Computed values

G₀W₀@r2SCAN predicts that Al4SiC4 (P63mc) has a computed lowest direct G₀W₀ quasiparticle gap including SOC of 2.92 eV and a computed G0W0+SOC direct–fundamental gap difference of 0.71 eV.
G₀W₀@r2SCAN (with r2SCAN's spin-orbit coupling added) gives Cd4BeTe5 (No. 160) a computed lowest direct G₀W₀ quasiparticle gap including SOC of 1.68 eV and a computed G0W0+SOC direct–fundamental gap difference of 0.00 eV.